BaSi7P10 (P1) by r²SCANh -> theoretical maximum gap around the Fermi energy 1.511 eV, theoretical occupied-unoccupied gap 1.511 eV
Hf2AgCu(110) surface (P4mm), 14.1 Å film by r²SCAN+SOC -> average DOS within approximately ±0.2 eV of the Fermi level 0.625 states/eV per atom